{"compound": "bare (111) slab of bixbyite-phase Y2O3", "system": "surface Y atom (bonded to 5 O; 0.8 Å below the surface's top heavy atom; one of 12 alike)", "method": "PBEsol ΔSCF on r2SCAN+rVV10 geometries", "remark": "its lab check passed, but had no case like this; its calibration, in a metal, may not carry over; less sure for a transition metal in a compound", "Y 3d5/2 BE (vs. E_vac, one-point calibration to experiment) [eV]": 160.71}